First-principles data

Formula; Space group; System; Theory; Remark; Result
rhombohedral BaTiO3; -; substitutional As impurity at the Ti site (As_Ti); DD-RSH-CAM; this method missed its lab check; "E(-/+) - E_VBM 3.38 eV; E_CBM - E(-/+) 1.92 eV"
free-standing 2H-WSe2 monolayer with Fe at the W site; -; -; rev-vdW-DF2; "its spin or shape changed in this method; such values missed their lab check"; "E(0/+) - E_VBM 0.30 eV; E_CBM - E(0/+) 1.30 eV; (+1/0) transition level referenced to vacuum -5.02 eV; E(-/0) - E_VBM 1.23 eV; E_CBM - E(-/0) 0.37 eV; (0/-1) transition level referenced to vacuum -4.08 eV"
cubic Sc2O3; -; oxygen divacancy (V_O–V_O), in its lowest form at each charge; HSE06 hybrid DFT; not checked against measurements; "E(0/+) - E_VBM 4.41 eV; pressure coefficient of ε(+1/0) − EV -4 meV/GPa; rate of change with pressure of EC − ET for the (+1/0) level 12 meV/GPa"
4H-SiC; P63mc; Mg on Si's site next to a vacancy of C, on the hexagonal site of Si and the quasi-cubic site of C, net spin 1 μB at charge +1 and 0 μB at charge 0; DD-r2SCAN; -; "E(0/+) - E_VBM 0.50 eV; E_CBM - E(0/+) 3.00 eV"
ZnInGaO4; R3m; Na on Zn's site; DD-RSH-CAM; "a lower state may be missing; the carriers may be the host's own; a charge may not be stable; the host's gap may be too wide; this method missed its lab check"; "E(0/+) - E_VBM 1.21 eV; E_CBM - E(0/+) 3.25 eV"
free-standing ML WSi2N4 with O incorporated on an interior N lattice site; -; -; rev-vdW-DF2; "one charge is never the lowest in HSE06 (negative U); such values missed their lab check"; "E(0/+) - E_VBM 1.41 eV; E_CBM - E(0/+) 0.67 eV; (+1/0) transition level referenced to vacuum -3.94 eV; E(-/0) - E_VBM 1.26 eV; E_CBM - E(-/0) 0.82 eV; (0/-1) transition level referenced to vacuum -4.09 eV"
beta-Ga2O3; -; substitutional Ir impurity at the Ga site (Ir_Ga), on the 4i site with 6 O neighbours at a mean 2.00 Å; DD-RSH-CAM; "spin-orbit coupling matters here, and is left out; less sure for a partly filled d or f shell; the carriers may be the host's own; a charge may not be stable; the host's gap may be too wide"; "E(2+/3+) - E_VBM 1.38 eV; E_CBM - E(2+/3+) 4.36 eV"
2H-MoS2; -; substitutional Ag impurity at the Mo site (Ag_Mo); r2SCAN+rVV10 with HSE06 band edges; "less sure for a partly filled d or f shell; a charge may not be stable"; "E(0/+) - E_VBM 0.04 eV; E_CBM - E(0/+) 1.44 eV"
wurtzite GaN; P6_3mc; N self-interstitial (N_i), in its lowest form at each charge; HSE06 hybrid DFT; not checked against measurements; "E(0/+) - E_VBM 1.98 eV; pressure coefficient of ε(+1/0) − EV -6 meV/GPa; rate of change with pressure of EC − ET for the (+1/0) level 44 meV/GPa"
1T-HfS2; P-3m1; As on Hf's site; DD-RSH-CAM; "may be too shallow; a less sure level; this method missed its lab check"; "E(-/0) - E_VBM 0.51 eV; E_CBM - E(-/0) 1.53 eV"
anosovite-type Ta3N5; -; Si interstitial (Si_i); DD-RSH-CAM + a hydrogenic model with r2SCAN's band mass; "a lower state may be missing; this method missed its lab check"; "E(3+/4+) - E_VBM 2.24 eV; E_CBM - E(3+/4+) 0.06 eV; E(2+/3+) - E_VBM 2.27 eV; E_CBM - E(2+/3+) 0.03 eV; E(+/2+) - E_VBM 2.29 eV; E_CBM - E(+/2+) 0.01 eV"
zinc-blende InP; -; P vacancy (V_P), net spin 0 μB at charge +1 and 1 μB at charge 0; HISS; "one charge is never the lowest (negative U); this method missed its lab check"; "E(0/+) - E_VBM 1.47 eV; E_CBM - E(0/+) 0.26 eV"
HfZrO4; Cmmm; As on O's site, on the 4g site with 1 Hf + 2 Zr neighbours at a mean 2.10 Å; DD-RSH-CAM; this method missed its lab check; "E(-/3+) - E_VBM 4.03 eV; E_CBM - E(-/3+) 2.43 eV"
quartz (SiO2); P3_221; substitutional Cd impurity at the Si site (Cd_Si), net spin 1 μB at charge -1 and 0 μB at charge -2; r2SCAN meta-GGA; this method missed its lab check; "E(2-/-) - E_VBM 2.61 eV; E_CBM - E(2-/-) 4.00 eV"
tetragonal ZrO2; -; substitutional Sc impurity at the Zr site (Sc_Zr); r2SCAN with HSE06 band edges; "less sure for a partly filled d or f shell; the host's gap may be too narrow; this method missed its lab check"; "E(-/+) - E_VBM 1.38 eV; E_CBM - E(-/+) 4.33 eV"
zinc-blende ZnTe; -; substitutional H impurity at the Te site (H_Te); G₀W₀@r2SCAN + r2SCAN+rVV10 relaxation energies; "spin-orbit coupling matters here, and is left out; not converged with the cell's size; not checked against measurements"; "E(-/+) - E_VBM 1.51 eV; E(2-/-) - E_VBM 2.10 eV"
zinc-blende AlSb; -; Ti interstitial (Ti_i); HSE06 hybrid DFT; "a lower state may be missing; spin-orbit coupling matters here, and is left out; less sure for a partly filled d or f shell; this method missed its lab check"; "E(0/+) - E_VBM 1.65 eV; E_CBM - E(0/+) 0.10 eV"
sinoite (Si2ON2); -; Zn interstitial (Zn_i); DD-RSH-CAM; "a lower state may be missing; the host's gap may be too wide; this method missed its lab check"; "E(+/2+) - E_VBM 3.95 eV; E_CBM - E(+/2+) 4.16 eV; E(0/+) - E_VBM 4.59 eV; E_CBM - E(0/+) 3.52 eV; E(2-/0) - E_VBM 7.07 eV; E_CBM - E(2-/0) 1.03 eV"
hafnon (HfSiO4); -; Hf vacancy (V_Hf), net spin 0 μB at charge -2 and 1 μB at charge -3; HSE06 hybrid DFT; one charge is never the lowest (negative U); "E(3-/2-) - E_VBM 2.34 eV; E_CBM - E(3-/2-) 4.91 eV"
zinc-blende CdS; -; Cu interstitial (Cu_i); HSE06 + a hydrogenic model with r2SCAN's band mass; "a lower state may be missing; less sure for a partly filled d or f shell; this method missed its lab check"; "E(0/+) - E_VBM 2.08 eV; E_CBM - E(0/+) 0.03 eV"
h-BN; -; substitutional Nb impurity at the B site (Nb_B); G₀W₀@r2SCAN + r2SCAN+rVV10 relaxation energies; "less sure for a partly filled d or f shell; the host's gap may be too narrow; not converged with the cell's size; not checked against measurements"; E(2-/-) - E_VBM 5.69 eV
an adatom of Au on free-standing monolayer WS2 (2H) under 2% biaxial compression; -; -; r2SCAN+rVV10; such values missed their lab check; "E(0/+) - E_VBM 0.15 eV; E_CBM - E(0/+) 1.96 eV; (+1/0) transition level referenced to vacuum -5.71 eV; E(-/0) - E_VBM 1.86 eV; E_CBM - E(-/0) 0.24 eV; (0/-1) transition level referenced to vacuum -4.00 eV"
m-HfO2; -; H–F complex (H_i–F_O), on the O site with 3 Hf neighbours at a mean 2.08 Å, net spin 0 μB at charge 0 and 1 μB at charge -1; HSE06 hybrid DFT; one charge is never the lowest (negative U); "E(-/0) - E_VBM 5.65 eV; E_CBM - E(-/0) 0.07 eV"
Re on Mo's site beside a vacancy of Se in free-standing monolayer 2H-MoSe2; -; -; HSE06 hybrid DFT; such values missed their lab check; "E(0/+) - E_VBM 0.47 eV; E_CBM - E(0/+) 1.50 eV; (+1/0) transition level referenced to vacuum -5.25 eV; E(-/0) - E_VBM 1.47 eV; E_CBM - E(-/0) 0.50 eV; (0/-1) transition level referenced to vacuum -4.25 eV"